Computed values

An O atom (bonded to 4 In at 2.13 to 2.20 Å) in non-crystalline In2O3 (defect-free, melt-quenched sample 7) was studied in r2SCAN meta-GGA (remark: such values missed their lab check; a learned potential made the glass), where its ¹⁷O quadrupolar coupling constant C_Q equals -1.14 MHz and its quadrupolar asymmetry equals 0.35.